DFT results

Mn3GaC(100) surface [Pm-3m] | r2SCAN | non-dissociative NH3 adsorption energy with the r2SCAN functional: -1.17 eV
trigonal Te(10-10) surface [P3_121] | r2SCAN+rVV10 | surface energy: 0.23 J/m²
D8m V5Si3, F at an interstitial site | r2SCAN (remark: with a doubt in its output) | binding energy for single-F insertion: 0.39 eV
Y2PtGa3(20-1) surface [Cm] | RPBE | RPBE ΔE_ads(*H): -0.33 eV
Ag2CdSnTe2Se2 [C2] | r2SCAN+rVV10 | atomic volume: 30.4 Å3/atom
La36CrW5O72 [P-1] | r2SCAN | mass density: 6.50 g/cm^3 | E_compound − E_competing phases: 23 meV per atom | atomisation energy per atom: 6.87 eV atom⁻¹
Hf5TiN6 [C2/m] | r2SCAN | mass density: 12.55 g/cm^3 | E_compound − E_competing phases: 40 meV per atom | atomisation energy per atom: 7.32 eV atom⁻¹ | DOS at E_F: 0.32 per eV per atom
Mg16CdAl12 [I-43m] | r2SCAN | mass density: 2.38 g/cm^3 | E_compound − E_competing phases: 28 meV per atom | atomisation energy per atom: 2.46 eV atom⁻¹ | DOS at E_F: 0.31 per eV per atom
Ba3Bi2Se6 [C2/m] | r2SCAN+rVV10 | elastic shear modulus: 17 GPa | Young's modulus of elasticity: 46 GPa
In6S7 [P21/m] | r2SCAN+rVV10 | mass density: 5.09 g/cm^3 | E_compound − E_competing phases: 13 meV per atom | atomisation energy per atom: 3.60 eV atom⁻¹
nickeline (NiAs) [P6_3/mmc], (10-11)-oriented surface, no spin | r2SCAN+rVV10 | surface energy: 1.15 J/m²
HfZn(111) surface [Pm-3m] | r2SCAN | electron work function: 4.00 eV
SrRhBi [P2_1/c] | r2SCAN | B_0: 51 GPa
HoMn6Sn4Ge2 [P6/mmm] | r2SCAN (remark: 4f moments left out) | site magnetic moment (max.): 3.46 Bohr magnetons | net magnetization: 0.00 T | magnitude of the spin polarization at the Fermi level: 0.00 % | E(lowest non-FM order) − E(FM): -21 meV per magnetic atom
VGe [P2_13] | r2SCAN | atomic volume: 14.2 Å3/atom
In2HfO5 [Cmcm] | r2SCAN | atomic volume: 14.3 Å3/atom